Relaxed structures from a DFT study of Hf on Pt's site at the 1/2⟨110⟩ 60° dislocation in Pt (Fm-3m)

They can include metastable forms and reference structures, such as a clean host or a free molecule. Learned potentials proposed many of the starting structures, and made any amorphous part.

The defect in the dipole's cell (HfPt629), relaxed in PBEsol with the first 420 atoms held:
630
Lattice="42.2779 0 -0.6929 1.1936 27.1104 0.6847 0 0 8.3149" pbc="T T T"
Pt 19.886 1.14 -0.294
Pt 26.504 3.087 -0.287
Pt 40.86 10.074 -0.264
Pt 42.398 12.442 -0.335
Pt 14.929 1.365 -0.198
Pt 28.166 5.28 -0.194
Pt 23.306 5.441 -0.23
Pt 25.012 7.633 -0.173
Pt 39.349 7.726 -0.17
Pt 31.406 2.979 -0.138
Pt 41.211 3.319 -0.053
Pt 33.006 5.25 -0.098
Pt 37.839 5.403 -0.083
Pt 29.799 7.508 -0.136
Pt 34.577 7.553 -0.115
Pt 39.685 1.034 0.012
Pt 36.293 3.096 -0.031
Pt 6.497 8.136 0.16
Pt 19.104 19.406 0.208
Pt 3.283 10.302 0.276
Pt 1.832 7.935 0.397
Pt 19.376 26.111 0.375
Pt 3.902 3.552 0.641
Pt 0.425 5.613 0.55
Pt 2.385 1.282 0.67
Pt 5.384 5.79 0.67
Pt 7.409 1.505 0.841
Pt 42.799 23.824 0.782
Pt 22.359 1.022 1.047
Pt 17.409 1.259 1.143
Pt 24.053 3.176 1.091
Pt 40.049 12.33 1.115
Pt 41.607 14.702 1.062
Pt 12.444 1.446 1.191
Pt 28.954 3.017 1.151
Pt 19.124 3.394 1.151
Pt 9.064 3.68 1.159
Pt 30.59 5.237 1.244
Pt 25.738 5.352 1.16
Pt 20.866 5.542 1.173
Pt 15.929 5.752 1.247
Pt 27.405 7.556 1.227
Pt 22.625 7.728 1.214
Pt 41.734 7.829 1.162
Pt 38.498 9.97 1.181
Pt 33.849 3.011 1.324
Pt 14.135 3.605 1.255
Pt 35.419 5.313 1.308
Pt 40.266 5.507 1.277
Pt 10.762 5.854 1.346
Pt 32.19 7.507 1.269
Pt 36.963 7.631 1.253
Pt 17.899 7.949 1.26
Pt 13.284 8.148 1.343
Pt 19.616 10.17 1.302
Pt 37.2 0.908 1.405
Pt 42.171 1.156 1.377
Pt 38.747 3.204 1.353
Pt 8.763 8.133 1.436
Pt 14.958 10.408 1.369
Pt 21.236 12.392 1.36
Pt 16.558 12.638 1.411
Pt 2.049 26.11 1.411
Pt 7.009 26.345 1.436
Pt 10.299 10.499 1.458
Pt 11.866 12.784 1.473
Pt 18.149 14.861 1.467
Pt 13.451 15.044 1.499
Pt 8.742 15.061 1.545
Pt 15.062 17.283 1.539
Pt 10.327 17.362 1.539
Pt 7.154 19.589 1.536
Pt 3.893 21.74 1.505
Pt 8.726 21.892 1.52
Pt 5.439 24.047 1.453
Pt 5.625 10.413 1.583
Pt 7.17 12.741 1.56
Pt 4.032 14.919 1.631
Pt 5.595 17.263 1.58
Pt 2.381 19.417 1.591
Pt 16.719 19.502 1.596
Pt 11.931 19.631 1.558
Pt 13.566 21.857 1.617
Pt 10.327 24.161 1.561
Pt 4.186 8.041 1.68
Pt 0.937 10.184 1.742
Pt 2.468 12.557 1.679
Pt 0.869 17.07 1.684
Pt 18.426 21.693 1.653
Pt 20.14 23.853 1.695
Pt 15.229 24.049 1.711
Pt 21.849 25.993 1.715
Pt 11.971 26.372 1.709
Pt 16.908 26.219 1.792
Pt 2.878 5.714 1.933
Pt 1.406 3.435 2.005
Pt 4.893 1.414 2.082
Pt 41.839 25.987 2.124
Pt 6.46 3.672 2.175
Pt 42.273 19.314 2.337
Pt 42.398 12.442 2.437
Pt 19.886 1.14 2.478
Pt 9.943 1.492 2.474
Pt 26.504 3.087 2.484
Pt 21.594 3.28 2.498
Pt 23.306 5.441 2.541
Pt 40.859 10.074 2.507
Pt 14.929 1.365 2.573
Pt 31.406 2.979 2.634
Pt 16.637 3.508 2.587
Pt 28.166 5.28 2.577
Pt 18.411 5.65 2.59
Pt 8.079 5.824 2.644
Pt 29.799 7.508 2.636
Pt 25.012 7.633 2.599
Pt 39.349 7.726 2.602
Pt 20.252 7.835 2.617
Pt 36.293 3.096 2.741
Pt 41.211 3.319 2.719
Pt 11.615 3.668 2.662
Pt 33.006 5.25 2.674
Pt 37.839 5.403 2.688
Pt 13.394 5.828 2.683
Pt 34.577 7.553 2.657
Pt 15.576 8.061 2.684
Pt 21.955 10.049 2.667
Pt 17.285 10.295 2.717
Pt 39.685 1.034 2.783
Pt 11.017 8.177 2.773
Pt 12.629 10.482 2.798
Pt 18.898 12.518 2.77
Pt 14.214 12.732 2.826
Pt 2.986 23.939 2.84
Pt 4.534 26.236 2.789
Pt 6.497 8.136 2.932
Pt 7.97 10.47 2.898
Pt 9.519 12.784 2.899
Pt 15.803 14.967 2.87
Pt 11.096 15.078 2.904
Pt 17.423 17.193 2.923
Pt 7.96 17.331 2.938
Pt 12.695 17.344 2.923
Pt 4.767 19.512 2.939
Pt 9.541 19.634 2.925
Pt 1.466 21.637 2.916
Pt 6.312 21.83 2.886
Pt 11.142 21.902 2.95
Pt 7.883 24.131 2.87
Pt 9.486 26.403 2.935
Pt 3.283 10.302 3.048
Pt 4.817 12.664 3.001
Pt 6.387 15.004 2.968
Pt 3.231 17.173 3.01
Pt 19.104 19.406 2.98
Pt 14.325 19.58 2.967
Pt 15.994 21.783 3.035
Pt 12.779 24.121 3.044
Pt 1.679 14.814 3.077
Pt 17.681 23.958 3.103
Pt 19.376 26.111 3.147
Pt 1.832 7.935 3.169
Pt 14.443 26.308 3.173
Pt 0.425 5.613 3.322
Pt 2.385 1.282 3.441
Pt 3.902 3.552 3.412
Pt 5.385 5.79 3.442
Pt 7.409 1.505 3.613
Pt 42.799 23.824 3.553
Pt 22.359 1.022 3.818
Pt 41.607 14.702 3.833
Pt 17.409 1.259 3.915
Pt 28.954 3.017 3.923
Pt 24.053 3.176 3.863
Pt 19.124 3.394 3.923
Pt 9.064 3.68 3.931
Pt 25.738 5.352 3.931
Pt 20.866 5.543 3.944
Pt 41.734 7.829 3.933
Pt 40.049 12.33 3.886
Pt 12.444 1.446 3.963
Pt 14.135 3.605 4.027
Pt 30.59 5.237 4.016
Pt 40.266 5.507 4.048
Pt 15.929 5.752 4.018
Pt 32.19 7.507 4.04
Pt 27.405 7.556 3.998
Pt 36.963 7.631 4.025
Pt 22.625 7.728 3.986
Pt 17.9 7.949 4.032
Pt 38.498 9.97 3.953
Pt 42.171 1.156 4.149
Pt 33.849 3.011 4.096
Pt 38.747 3.204 4.125
Pt 35.419 5.313 4.079
Pt 10.763 5.854 4.118
Pt 13.284 8.148 4.114
Pt 19.616 10.17 4.074
Pt 14.958 10.408 4.14
Pt 21.236 12.392 4.132
Pt 37.2 0.908 4.177
Pt 8.763 8.133 4.208
Pt 10.299 10.499 4.23
Pt 16.558 12.638 4.183
Pt 11.866 12.784 4.245
Pt 18.149 14.861 4.239
Pt 5.439 24.047 4.225
Pt 2.049 26.11 4.182
Pt 7.009 26.345 4.208
Pt 7.17 12.741 4.331
Pt 13.451 15.044 4.271
Pt 8.742 15.061 4.316
Pt 15.062 17.283 4.311
Pt 10.327 17.362 4.311
Pt 7.153 19.589 4.308
Pt 11.931 19.631 4.33
Pt 3.893 21.74 4.277
Pt 8.726 21.892 4.292
Pt 10.327 24.161 4.332
Pt 5.625 10.413 4.355
Pt 2.468 12.557 4.45
Pt 4.032 14.919 4.403
Pt 5.595 17.263 4.352
Pt 2.381 19.417 4.362
Pt 16.719 19.502 4.367
Pt 18.426 21.693 4.425
Pt 13.566 21.857 4.389
Pt 4.186 8.041 4.452
Pt 0.937 10.184 4.514
Pt 0.869 17.07 4.456
Pt 20.14 23.853 4.467
Pt 15.229 24.049 4.482
Pt 21.849 25.992 4.487
Pt 11.971 26.372 4.48
Pt 16.908 26.219 4.564
Pt 2.878 5.714 4.705
Pt 1.406 3.435 4.777
Pt 4.894 1.414 4.854
Pt 6.46 3.672 4.947
Pt 41.839 25.987 4.895
Pt 42.273 19.314 5.109
Pt 19.886 1.14 5.25
Pt 9.943 1.492 5.246
Pt 42.398 12.442 5.208
Pt 14.929 1.365 5.345
Pt 26.504 3.087 5.256
Pt 21.594 3.28 5.27
Pt 28.166 5.28 5.349
Pt 23.306 5.441 5.313
Pt 40.859 10.074 5.279
Pt 31.406 2.979 5.406
Pt 16.638 3.508 5.359
Pt 11.615 3.668 5.433
Pt 33.006 5.25 5.445
Pt 18.412 5.65 5.362
Pt 8.079 5.824 5.416
Pt 29.799 7.508 5.408
Pt 25.012 7.633 5.37
Pt 34.577 7.553 5.428
Pt 39.349 7.726 5.373
Pt 20.252 7.835 5.389
Pt 21.955 10.049 5.439
Pt 36.293 3.096 5.513
Pt 41.211 3.319 5.491
Pt 37.839 5.403 5.46
Pt 13.394 5.828 5.455
Pt 15.576 8.061 5.456
Pt 11.017 8.177 5.545
Pt 17.285 10.295 5.489
Pt 18.898 12.518 5.542
Pt 39.685 1.034 5.555
Pt 12.629 10.482 5.569
Pt 14.214 12.732 5.597
Pt 15.803 14.967 5.641
Pt 2.986 23.939 5.612
Pt 7.883 24.131 5.642
Pt 4.534 26.236 5.56
Pt 6.497 8.136 5.703
Pt 7.97 10.47 5.67
Pt 9.519 12.784 5.67
Pt 6.387 15.004 5.739
Pt 11.096 15.078 5.675
Pt 17.423 17.193 5.695
Pt 7.96 17.331 5.71
Pt 12.695 17.344 5.695
Pt 4.767 19.512 5.711
Pt 9.541 19.634 5.697
Pt 14.325 19.58 5.739
Pt 1.465 21.637 5.688
Pt 6.312 21.83 5.658
Pt 11.142 21.902 5.722
Pt 9.486 26.403 5.706
Pt 3.283 10.302 5.819
Pt 4.817 12.664 5.772
Pt 1.679 14.814 5.848
Pt 3.231 17.173 5.782
Pt 19.104 19.406 5.751
Pt 15.994 21.783 5.807
Pt 12.779 24.121 5.815
Pt 1.832 7.935 5.94
Pt 17.68 23.958 5.875
Pt 19.376 26.111 5.919
Pt 14.443 26.308 5.944
Pt 0.425 5.613 6.093
Pt 2.385 1.282 6.213
Pt 3.902 3.552 6.184
Pt 5.385 5.79 6.213
Pt 42.799 23.824 6.325
Pt 7.409 1.505 6.384
Pt 22.359 1.022 6.59
Pt 24.053 3.176 6.634
Pt 41.607 14.702 6.605
Pt 17.409 1.259 6.687
Pt 12.444 1.446 6.735
Pt 28.954 3.017 6.695
Pt 19.124 3.394 6.695
Pt 9.064 3.68 6.702
Pt 25.738 5.352 6.703
Pt 20.866 5.543 6.716
Pt 41.734 7.829 6.705
Pt 38.498 9.97 6.725
Pt 40.049 12.33 6.658
Pt 14.135 3.605 6.798
Pt 30.59 5.237 6.788
Pt 40.266 5.507 6.82
Pt 15.929 5.752 6.79
Pt 32.19 7.507 6.812
Pt 27.405 7.556 6.77
Pt 36.963 7.631 6.797
Pt 22.625 7.728 6.758
Pt 17.9 7.949 6.803
Pt 19.616 10.17 6.846
Pt 37.2 0.908 6.948
Pt 42.171 1.156 6.921
Pt 33.849 3.011 6.867
Pt 38.747 3.204 6.897
Pt 35.419 5.313 6.851
Pt 10.762 5.854 6.889
Pt 13.284 8.148 6.886
Pt 14.958 10.408 6.912
Pt 21.236 12.392 6.904
Pt 8.763 8.133 6.98
Pt 10.299 10.499 7.002
Pt 16.558 12.638 6.954
Pt 11.866 12.784 7.017
Pt 18.149 14.861 7.011
Pt 13.451 15.044 7.042
Pt 3.893 21.74 7.048
Pt 5.439 24.047 6.996
Pt 2.049 26.11 6.954
Pt 7.009 26.345 6.979
Pt 5.625 10.413 7.126
Pt 7.17 12.741 7.103
Pt 8.742 15.061 7.088
Pt 5.595 17.263 7.123
Pt 15.062 17.283 7.083
Pt 10.327 17.362 7.083
Pt 2.381 19.417 7.134
Pt 16.719 19.502 7.139
Pt 7.153 19.589 7.08
Pt 11.931 19.631 7.101
Pt 8.726 21.892 7.063
Pt 10.327 24.161 7.104
Pt 4.186 8.041 7.224
Pt 2.468 12.557 7.222
Pt 4.032 14.919 7.174
Pt 0.869 17.07 7.227
Pt 18.426 21.693 7.196
Pt 13.566 21.857 7.16
Pt 20.14 23.853 7.239
Pt 0.937 10.184 7.286
Pt 15.229 24.049 7.254
Pt 21.849 25.992 7.259
Pt 16.908 26.219 7.336
Pt 11.971 26.372 7.252
Pt 1.406 3.435 7.549
Pt 2.878 5.714 7.477
Pt 4.893 1.414 7.625
Pt 6.46 3.672 7.718
Pt 41.839 25.987 7.667
Pt 42.273 19.314 7.88
Pt 9.943 1.492 8.018
Pt 21.594 3.28 8.042
Pt 16.637 3.508 8.131
Pt 18.411 5.65 8.134
Pt 11.615 3.668 8.205
Pt 8.079 5.824 8.187
Pt 13.393 5.828 8.227
Pt 20.252 7.835 8.16
Pt 15.576 8.061 8.227
Pt 21.955 10.049 8.211
Pt 11.017 8.177 8.317
Pt 17.285 10.295 8.261
Pt 12.629 10.482 8.341
Pt 18.898 12.518 8.314
Pt 4.533 26.236 8.332
Pt 7.97 10.47 8.442
Pt 14.214 12.732 8.369
Pt 9.519 12.784 8.442
Pt 15.803 14.967 8.413
Pt 11.096 15.078 8.447
Pt 6.312 21.83 8.429
Pt 2.986 23.939 8.384
Pt 7.883 24.131 8.414
Pt 4.817 12.664 8.544
Pt 6.387 15.004 8.511
Pt 17.423 17.193 8.467
Pt 7.96 17.331 8.482
Pt 12.695 17.344 8.467
Pt 4.767 19.512 8.483
Pt 9.541 19.634 8.468
Pt 14.325 19.58 8.511
Pt 1.465 21.637 8.46
Pt 11.142 21.902 8.493
Pt 9.485 26.403 8.478
Pt 1.679 14.814 8.62
Pt 3.231 17.173 8.554
Pt 15.994 21.783 8.578
Pt 17.68 23.958 8.647
Pt 12.779 24.121 8.587
Pt 14.443 26.308 8.716
Pt 24.827 0.911 -0.366
Pt 29.764 0.768 -0.276
Pt 39.257 14.586 -0.259
Pt 36.134 9.881 -0.16
Pt 37.695 12.226 -0.21
Pt 26.67 9.847 -0.117
Pt 31.403 9.784 -0.12
Pt 28.282 12.095 -0.079
Pt 32.985 12.089 -0.127
Pt 29.863 14.381 -0.054
Pt 34.551 14.408 -0.137
Pt 34.732 0.807 -0.012
Pt 23.577 12.264 -0.046
Pt 25.166 14.482 0.006
Pt 31.416 16.694 -0.043
Pt 32.935 19.012 -0.021
Pt 20.488 14.736 0.059
Pt 26.749 16.709 0.05
Pt 22.097 16.957 0.117
Pt 28.36 18.962 0.088
Pt 31.15 21.308 0.111
Pt 23.79 19.184 0.163
Pt 25.854 21.376 0.171
Pt 20.872 21.597 0.25
Pt 27.64 23.514 0.157
Pt 29.3 25.691 0.243
Pt 32.739 23.505 0.303
Pt 22.622 23.74 0.269
Pt 24.332 25.87 0.276
Pt 34.355 25.665 0.592
Pt 36.347 21.351 0.745
Pt 37.837 23.592 0.775
Pt 39.354 25.863 0.751
Pt 41.309 21.53 0.867
Pt 27.288 0.826 1.029
Pt 39.899 19.206 1.012
Pt 38.444 16.839 1.138
Pt 35.339 12.138 1.225
Pt 36.905 14.48 1.192
Pt 32.246 0.744 1.266
Pt 29.037 9.796 1.27
Pt 33.769 9.808 1.252
Pt 24.306 9.937 1.27
Pt 30.633 12.067 1.287
Pt 25.928 12.159 1.321
Pt 32.209 14.346 1.301
Pt 33.746 16.674 1.295
Pt 35.24 19.001 1.257
Pt 27.514 14.398 1.364
Pt 22.827 14.606 1.419
Pt 29.084 16.654 1.399
Pt 30.654 18.976 1.392
Pt 24.421 16.826 1.472
Pt 19.764 17.079 1.524
Pt 26.07 19.065 1.535
Pt 28.39 21.296 1.492
Pt 30.126 23.481 1.549
Pt 21.454 19.299 1.577
Pt 33.677 21.315 1.605
Pt 23.325 21.488 1.605
Pt 25.112 23.617 1.598
Pt 26.81 25.76 1.622
Pt 31.795 25.653 1.746
Pt 35.281 23.479 2.021
Pt 36.846 25.733 2.109
Pt 38.86 21.43 2.248
Pt 40.329 23.708 2.184
Pt 24.826 0.91 2.406
Pt 40.791 16.958 2.446
Pt 29.758 0.765 2.496
Pt 39.258 14.586 2.512
Pt 37.562 19.096 2.49
Pt 36.134 9.879 2.612
Pt 32.99 12.061 2.649
Pt 37.695 12.225 2.562
Pt 34.553 14.398 2.635
Pt 36.098 16.726 2.606
Pt 31.402 9.776 2.654
Pt 26.67 9.851 2.654
Pt 28.281 12.094 2.693
Pt 23.579 12.265 2.724
Pt 29.865 14.361 2.719
Pt 31.417 16.652 2.736
Pt 34.723 0.8 2.757
Pt 25.167 14.485 2.778
Pt 20.488 14.735 2.831
Pt 26.748 16.716 2.823
Pt 28.39 18.979 2.843
Pt 32.918 19.007 2.757
Pt 30.992 21.283 2.84
Pt 22.094 16.951 2.888
Pt 23.763 19.18 2.937
Pt 25.811 21.382 2.948
Pt 27.608 23.513 2.935
Pt 20.865 21.596 3.023
Pt 22.615 23.739 3.042
Pt 29.282 25.693 3.02
Pt 24.329 25.867 3.048
Pt 32.673 23.459 3.08
Pt 34.323 25.643 3.359
Pt 36.372 21.348 3.513
Pt 37.842 23.594 3.543
Pt 39.353 25.865 3.521
Pt 41.309 21.529 3.639
Pt 27.288 0.825 3.803
Pt 39.898 19.205 3.786
Pt 38.443 16.838 3.912
Pt 32.247 0.743 4.035
Pt 29.037 9.797 4.043
Pt 33.769 9.809 4.028
Pt 24.306 9.937 4.041
Pt 35.34 12.139 3.999
Pt 36.905 14.48 3.964
Pt 35.237 18.999 3.99
Pt 30.634 12.068 4.06
Pt 25.927 12.16 4.093
Pt 27.515 14.4 4.136
Pt 32.209 14.355 4.062
Pt 33.745 16.681 4.068
Pt 22.827 14.607 4.191
Pt 29.085 16.66 4.164
Pt 24.42 16.825 4.246
Pt 30.645 18.986 4.211
Pt 19.765 17.08 4.297
Pt 26.07 19.063 4.263
Pt 28.397 21.293 4.28
Pt 30.12 23.472 4.325
Pt 21.456 19.301 4.353
Pt 33.756 21.321 4.359
Pt 23.329 21.489 4.382
Pt 25.114 23.615 4.379
Pt 26.809 25.758 4.398
Pt 31.793 25.648 4.514
Pt 35.315 23.496 4.788
Pt 36.86 25.742 4.877
Pt 38.861 21.425 5.022
Pt 40.331 23.707 4.955
Pt 24.827 0.911 5.178
Pt 40.791 16.958 5.218
Pt 29.762 0.767 5.266
Pt 37.695 12.226 5.334
Pt 39.258 14.586 5.285
Pt 37.541 19.099 5.264
Pt 26.67 9.848 5.424
Pt 31.403 9.784 5.426
Pt 36.134 9.881 5.385
Pt 32.985 12.09 5.422
Pt 34.55 14.41 5.406
Pt 36.097 16.734 5.376
Pt 34.735 0.81 5.528
Pt 28.282 12.097 5.464
Pt 23.576 12.263 5.495
Pt 29.864 14.381 5.493
Pt 25.166 14.481 5.55
Pt 31.412 16.696 5.519
Pt 32.929 19.019 5.527
Pt 20.488 14.736 5.602
Pt 26.75 16.708 5.595
Pt 28.358 18.962 5.61
Pt 31.214 21.313 5.557
Pt 22.097 16.958 5.661
Pt 23.792 19.185 5.712
Pt 25.864 21.376 5.723
Pt 27.639 23.51 5.715
Pt 20.874 21.599 5.797
Pt 22.622 23.741 5.815
Pt 29.301 25.686 5.794
Pt 24.334 25.869 5.82
Pt 32.755 23.506 5.855
Pt 34.361 25.671 6.132
Pt 36.365 21.349 6.288
Pt 37.849 23.593 6.317
Pt 39.359 25.864 6.293
Pt 41.308 21.529 6.411
Pt 27.291 0.827 6.573
Pt 39.896 19.206 6.557
Pt 36.905 14.483 6.736
Pt 38.442 16.841 6.683
Pt 32.255 0.75 6.808
Pt 29.038 9.798 6.813
Pt 33.768 9.816 6.798
Pt 24.305 9.935 6.813
Pt 30.633 12.08 6.832
Pt 35.339 12.144 6.769
Pt 32.202 14.391 6.839
Pt 33.754 16.689 6.837
Pt 35.22 19.006 6.78
Pt 25.921 12.146 6.864
Pt 27.506 14.381 6.907
Pt 29.088 16.686 6.943
Pt 22.827 14.607 6.963
Pt 24.423 16.827 7.016
Hf 30.624 19.061 6.955
Pt 28.52 21.29 7.042
Pt 19.766 17.081 7.068
Pt 26.094 19.06 7.057
Pt 21.461 19.303 7.122
Pt 33.719 21.325 7.143
Pt 23.35 21.492 7.149
Pt 30.192 23.472 7.091
Pt 25.13 23.619 7.145
Pt 26.819 25.761 7.167
Pt 31.813 25.665 7.286
Pt 35.316 23.493 7.561
Pt 40.33 23.706 7.729
Pt 36.864 25.741 7.651
Pt 38.857 21.427 7.796
Pt 40.791 16.958 7.988
Pt 37.539 19.103 8.034
Pt 36.098 16.734 8.151
